Calculated properties

HfS2 (P-3m1) with Ta on 4.17% of the Hf sites (6.2×10²⁰ cm⁻³), bulk layered crystal, periodic array of neutral dopants, at the undoped r2SCAN+rVV10 lattice, site symmetry -3m, no spin-orbit coupling by r2SCAN on r2SCAN+rVV10 geometries (remark: not checked against measurements; another form is close in energy, and other methods may prefer it; its carriers are neither clearly free nor bound; the conduction band edge is ill-defined) → doping-induced shift of the lowest majority-spin CBM sublevel -0.322 eV, spectral weight of the lowest sublevel of the split conduction band edge (majority spin) 17 %, energy change from undoped to doped crystal for the second-lowest majority-spin sublevel of the conduction band minimum -0.123 eV, spectral weight of level 2 (second-lowest in energy) of the split conduction band edge, majority spin 50 %, change on doping of the energy of the third-lowest level split off the conduction band edge, majority-spin channel 0.087 eV, SW of the third-lowest conduction-band-edge sublevel, majority spin 25 %
cubic SiC (3C, F-43m) with 6.25% of the silicon atoms replaced by sulfur (3.0×10²¹ cm⁻³), periodic array of neutral dopants, at the undoped r2SCAN lattice, site symmetry 3m, no spin-orbit coupling by LAK on r2SCAN geometries (remark: not checked against measurements; another form is close in energy, and other methods may prefer it; the conduction band edge is ill-defined) → ΔEC on doping, lowest sublevel of the split edge -1.167 eV, spectral weight of the lowest level formed by splitting of the conduction band edge Ec 8 %, energy shift on doping of the second-lowest component of the split conduction band minimum 0.081 eV, CB-edge spectral weight in the 2nd-lowest split level 65 %, shift of the third-lowest component of the split CBM relative to the undoped CBM 1.986 eV, spectral weight of the third-lowest CBM-derived level 9 %
F-43m AlP host with selenium incorporated at 1.56% of the phosphorus lattice positions (3.8×10²⁰ cm⁻³), periodic array of neutral dopants, at the undoped r2SCAN lattice, no spin-orbit coupling by r²SCAN (remark: not checked against measurements) → ΔEC on doping, lowest sublevel of the split edge -0.098 eV, spectral weight of the lowest level formed by splitting of the conduction band edge Ec 33 %, energy shift on doping of the second-lowest component of the split conduction band minimum 0.005 eV, CB-edge spectral weight in the 2nd-lowest split level 67 %
bulk BP (F-43m) in which Sn substitutes for 6.25% of the B (N_Sn = 2.7×10²¹ cm⁻³), periodic array of neutral dopants, at the undoped r2SCAN lattice, no spin-orbit coupling by TASK on r2SCAN geometries (remark: not checked against measurements) → ΔEC on doping, lowest sublevel of the split edge -0.243 eV, spectral weight of the lowest level formed by splitting of the conduction band edge Ec 84 %, energy shift on doping of the second-lowest component of the split conduction band minimum 0.466 eV, CB-edge spectral weight in the 2nd-lowest split level 10 %